Simulation summary

With r²SCAN+SOC, we obtain for Y4Ir2AgAuC2 [I4/mmm] (remark: doubtful: the cell and its end members may not have kept one structure) an energy of mixing from Y2IrAuC and Y2IrAgC in the P4/mmm structure of -1.152 meV/atom.